DFT results

Crystal	Space group	Theory	Result
ZnCdGa4O8	F-43m	LDA	Voigt–Reuss–Hill shear modulus 68.69 GPa; isotropic Young's modulus in the Voigt–Reuss–Hill (VRH) scheme 184.2 GPa; maximum zone-centre vibrational frequency of the computational cell 769.6 cm-1; Poisson's ratio (Hill) 0.341; longitudinal wave velocity of the polycrystalline aggregate 6.624 km s⁻¹; vt (polycrystal) 3.257 km s⁻¹
AuMg₅	#155	PET-MAD-S 1.6 (machine-learned potential)	heat of formation -0.2 eV per atom